trigonal Te, substitutional F impurity (F_Te), in the growth that favours it most | r2SCAN+rVV10 with HSE06 band edges | defect formation energy at mid-gap 1.09 eV
tetragonal Cu2CaO4 [I41/a, #88], Cu interstitial (Cu_i) | r2SCAN with HSE06 band edges | E_ZPL (hole capture, initial charge +1) 1.32 eV | relaxation energy for hole capture in charge state +1 0.16 eV | mean phonon energy ħω for hole capture at q = +1 47 meV | lower bound on the HR factor for hole capture at charge +1 3.3 | classical energy barrier for hole capture by multiphonon emission at charge +1 2.14 eV | PL band maximum ħω_max for radiative capture of a VBM hole in charge state +1 1.16 eV
kesterite-type SnMgCu2Se4, interstitial H (H_i), in the growth that favours it most | r2SCAN with HSE06 band edges (remark: further charges may be stable) | defect formation energy at mid-gap 1.44 eV
D03 W3Ta(100) slab, terminated by a half layer of TaW over 2 W | r2SCAN | direction-averaged surface stress (tensile positive) 2.9 N/m